Computed values

r2SCAN+rVV10 gives Y(Hf) substitutional point defect at the 180° domain wall with (010) wall plane in FE orthorhombic Pca2_1 Hf₀.₅Zr₀.₅O₂ (with the tetragonal pattern kept and the polar layers in register, cations ordered in planes that alternate along c, at -2% biaxial strain across the polar axis, charge -1, defect at (0, 0, 0) of the non-polar parent's cell, one defect per 53 Å² of wall) (remark: not checked against measurements; the periodic cell distorts the wall's potential step; uncorrected for its images' field, which can attract the wall) a magnitude of the defect energy difference between the two domains of 0.019 eV. r2SCAN on r2SCAN+rVV10 geometries gives La(Hf) substitutional point defect at the 180° domain wall with (010) wall plane in FE orthorhombic Pca2_1 HfO₂ (with the tetragonal pattern kept and the polar layers in register, at -1% biaxial strain across the polar axis, charge -1, defect at (0, 0, 0) of the non-polar parent's cell, one defect per 53 Å² of wall) (remark: not checked against measurements; uncorrected for its images' field, which can attract the wall) a magnitude of the defect energy difference between the two domains of 0.000 eV. r2SCAN on r2SCAN+rVV10 geometries gives V_O at the 180° domain wall parallel to (100) in the polar orthorhombic Pca2₁ phase of Hf₀.₅Zr₀.₅O₂ (tetragonal pattern preserved, polar layers aligned, layered cation ordering along c, charge state +2, defect at (0.25, 0.75, 0.25) in the nonpolar parent cell, 3-fold coordinated O site, one defect per 51 Å² of wall area) (remark: not checked against measurements; the defect changes its form as the wall passes; the periodic cell distorts the wall's potential step; uncorrected for its images' field, which can attract the wall) a magnitude of the defect energy difference between the two domains of 0.067 eV. HSE06 on r2SCAN+rVV10 geometries gives Hf-site Si at the (011) head-to-tail 90° domain boundary in ferroelectric Pca21 HfO₂ (b↔c twin, operation (a,c,b), charge state 0, defect at (0.5, 0.5, 0) in the nonpolar parent cell, one defect per 74 Å² of domain wall) (remark: not checked against measurements) a magnitude of the defect energy difference between the two domains of 0.013 eV. LDA on r2SCAN+rVV10 geometries predicts that a vacancy of O at the 180° domain wall on (010) in polar orthorhombic (Pca21) HfO2 (with the tetragonal pattern kept and the polar layers in register, charge +2, defect at (0.25, 0.25, 0.25) of the non-polar parent's cell, 4-fold O site, one defect per 53 Å² of wall) (remark: not checked against measurements; uncorrected for its images' field, which can attract the wall) has a magnitude of the defect energy difference between the two domains of 0.000 eV. LDA on r2SCAN+rVV10 geometries gives Al in place of Hf paired with a vacancy of O at the 180° domain wall on (010) in polar orthorhombic (Pca21) HfO2 (with the tetragonal pattern reversed and the polar layers in register, which is locally Pbca, charge +1, defect at (0, 0, 0) and (-0.25, -0.25, 0.25) of the non-polar parent's cell, 3-fold O site, one defect per 53 Å² of wall) (remark: not checked against measurements; uncorrected for its images' field, which can attract the wall) a magnitude of the defect energy difference between the two domains of 0.001 eV. r2SCAN+rVV10 predicts that La in place of Hf paired with a vacancy of O at the 180° domain wall on (100) in polar orthorhombic (Pca21) Hf0.5Zr0.5O2 (with the tetragonal pattern reversed and the polar layers in register, cations ordered in planes that alternate along c, charge +1, defect at (0, 0, 0) and (0.25, -0.25, 0.25) of the non-polar parent's cell, 3-fold O site, one defect per 51 Å² of wall) (remark: not checked against measurements; the defect changes its form as the wall passes; the defect's form is only metastable; uncorrected for its images' field, which can attract the wall) has a magnitude of the defect energy difference between the two domains of 0.009 eV.